DFT results

- B1 hafnium(III) nitride, Li_{Hf}, Li doping level: 6.25%: MS-PBEl average DOS within approximately ±0.4 eV of the Fermi level 0.278 states/eV per atom
- beta-magnesium silver antimonide (P4/nmm, No. 129): DFT-PBEsol average DOS within approximately ±0.4 eV of the Fermi level 0.175 states/eV per atom
- B11 TiAu (P4/nmm), Ge substituting for Ti, 1 in 16: DFT-r2SCAN average DOS within approximately ±0.4 eV of the Fermi level 0.537 states/eV per atom
- MoPtNi2 (I4/mmm), neutral Ni vacancy, 32-atom cell: vdW-DF-cx average DOS within approximately ±0.4 eV of the Fermi level 0.871 states/eV per atom
- Mg5Rh4In (P4/mmm, No. 123), V_{Mg} (q = 0) (site 1 of 3), supercell size: 40 atoms: DFT-PBEsol average DOS within approximately ±0.4 eV of the Fermi level 0.702 states/eV per atom
- Zr3PdAu2Zn3 (P-62m, No. 189): BEEF-vdW average DOS within approximately ±0.4 eV of the Fermi level 0.718 states/eV per atom
- YRuZn2 (I4/mmm, No. 139): DFT-r2SCAN average DOS within approximately ±0.4 eV of the Fermi level 0.352 states/eV per atom
- VPdAg (C2/c, No. 15): DFT-PBEsol average DOS within approximately ±0.4 eV of the Fermi level 0.850 states/eV per atom